DFT results

crystal & space group & system & functional & remark & average electron effective mass [m_0] \\
\hline
tetragonal lead zirconium titanium oxide Pb$_{2}$ZrTiO$_{6}$ & P4/mmm, #123 & - & GGA-PBE & doubtful & 0.78 \\
NaH & Fm-3m & -2.4% uniaxial strain along [001] & TPSS & - & 0.48 \\
monoclinic tantalum iridium oxide TaIrO$_{4}$ & P2$_{1}$/c, #14 & at 10 GPa & r²SCAN & - & 0.84 \\
alpha-Zr$_{2}$N$_{2}$S & - & -2.4% biaxial strain in the (11-20) plane & GGA-PBEsol & - & 0.44 \\
monoclinic GeSiO$_{4}$ & P2$_{1}$, #4 & +2.25% shear strain between [001] and [010] & GGA-PBEsol & - & 0.67 \\
orthorhombic tungsten molybdenum selenide W$_{3}$MoSe$_{8}$ & Imm2, #44 & +1% biaxial strain in the (001) plane, other dimensions held & LDA & doubtful & 0.52 \\
double perovskite Ba$_{2}$CaMoO$_{6}$ & - & +3% biaxial strain in the (001) plane & SCAN & - & 0.97 \\
trigonal cadmium mercury telluride Cd$_{5}$HgTe$_{6}$ & P3m1, #156 & - & GGA-PBEsol & doubtful: the gap is so narrow that the bands may be inverted & 0.03 \\